Simulation summary

We ran HSE06 hybrid DFT on a Ga vacancy near the interface of Al2O3 on In0.5Ga0.5As(001) with As surface termination (8.4 Å into the In0.5Ga0.5As from interface 2, the lower As-terminated (001) face of In0.5Ga0.5As against Al2O3, at a site bonded to 4 As) (remark: one site in one model; one charge is only metastable; the defect moves or rebonds away from this site; this method missed its lab check) and found that its defect transition level (0/-1) above E_V of In0.5Ga0.5As is 0.66 eV, its (0/-1) charge transition level below the CBM of In0.5Ga0.5As is -0.14 eV, its 0/-1 trap level above the valence band edge of amorphous Al2O3 is 4.25 eV and its conduction band minimum of amorphous Al2O3 minus the (0/-1) charge transition level is 1.19 eV.